Computed values

crystal  space group  case  functional  remark  A_iso(¹³C) [MHz]  b(¹³C) (where A∥ = a + 2b) [MHz]
4H-SiC  P63mc  Mg on Si's site, 4H polytype, charge -1, spin 1/2, on the quasi-cubic site of Si, about Cs symmetry, nucleus: C with 3 Si at 1.82 to 1.83 Å and 1 Mg at 2.08 Å, 3.45 Å from the atom with the most spin, mean of 2 alike  r2SCAN on HSE06 geometries  in a test radical the isotropic part was over 25% off the all-electron value  9.55  7.37
C  Fd-3m  Ti on C's site, charge -1, spin 1/2, about D2d symmetry, nucleus: C with 4 C at 1.49 to 1.56 Å, 2.57 Å from the atom with the most spin, mean of 8 alike  r2SCAN on HSE06 geometries  in a test radical the isotropic part was over 25% off the all-electron value  44.2  1.26